Computed values

DFT-r2SCAN gives a (001)-oriented surface of NaCa2IO6 (P21/c, #14) (Ca termination above O) an energy of filled surface states above the top of the valence band of 0.27 eV, a bulk CBM minus lowest unoccupied surface-state energy of 0.25 eV and a scalar surface stress ½ Tr f (positive if tensile) of 0.1 N/m.

r2SCAN with HSE06 band edges predicts that a Ga antisite on the As site (GaAs) in α-quartz-type gallium arsenate has an unpaired electron number in the q = +3 state of 1, an unpaired electron number in the q = +2 state of 0.00, an unpaired electron number in the q = +1 state of 1, an unpaired electron number in the q = 0 state of 0.00, an unpaired electron number in the q = -1 state of 1 and an unpaired electron number in the q = -2 state of 0.00.

r2SCAN+U gives the (210) surface of RbBaMnO4 (Pnma) (ending in O over O) a surface energy per unit area of 0.5 J/m².

DFT-r2SCAN predicts that a (201)-oriented surface of molybdenum iron boride (P4/mbm, #127) (B termination above Mo) has a Fe magnetic moment (topmost sites, within atomic spheres) of 2.64 μ_B.

DFT-HSE06 gives a N atom occupying an O lattice site next to a vacant O site (NO–VO) in monoclinic zirconia a (4+/+) transition level above the valence band of 1.45 eV, a (4+/+) transition level below the conduction band of 3.76 eV, a (+/0) donor level above the valence band of 3.98 eV, a (+/0) donor level below the conduction band of 1.23 eV, a (0/-) acceptor level above the valence band of 4.36 eV and a (0/-) acceptor level below the conduction band of 0.85 eV.

DFT-HSE06 predicts that a (100)-oriented surface of bismuth disulfide (P21, #4) (Bi termination above S, from the bulk band edges) has an ionisation energy of 5.4 eV.

r2SCAN with HSE06 band edges predicts that the In self-interstitial (In_i) in tetragonal indium sulfide (under the most favorable growth conditions for the defect) (remark: further charges may be stable) has a formation energy at the VBM for charge state +3 of -4.74 eV, a formation energy at the VBM for charge state +2 of -3.02 eV, a formation energy at the VBM for charge state +1 of -1.23 eV and a formation energy at the VBM for charge state 0 of 0.62 eV.

r2SCAN with HSE06 band edges predicts that a Li atom occupying a Mg lattice site (LiMg) in ordered Mg0.5Cd0.5SiP2 (I-4, #82) (remark: further charges may be stable) has a (0/-) acceptor level above the valence band of 0.20 eV and a (0/-) acceptor level below the conduction band of 1.91 eV.

DFT-r2SCAN gives a (10-10)-oriented surface of ScMn6Ge6 (P6/mmm, #191) (ScMn2Ge2 termination above 2 Ge and, on the other side, 2 Ge termination above 4 Mn) a mean specific surface energy of 1.44 J/m² and a mean tensile surface stress τ (in-plane average) of 0.2 N/m.

DFT-r2SCAN predicts that Mn at infinite dilution in CaZn2 (P63/mmc, #194) (remark: it replaces Zn) has an E_sol at the solubility limit of 0.17 eV, a volume change of the host lattice of 3.1 Å³ per solute atom and an impurity magnetic moment of 4.0 μ_B.

DFT-r2SCAN gives the (001) surface of Ti2ZnGa3 (Cmmm) (ending in half a plane of ZnGa2 over Ti2Ga) an E_vac − E_F of 4.3 eV.

r2SCAN+U predicts that a (01-1)-oriented surface of rhodonite (manganese metasilicate) (P-1, #2) (half a layer of O termination above Mn (out of MnO), O (out of MnO), half a layer of O and Si) has an energy of filled surface states above the top of the valence band of 0.43 eV and a scalar surface stress ½ Tr f (positive if tensile) of 1.0 N/m.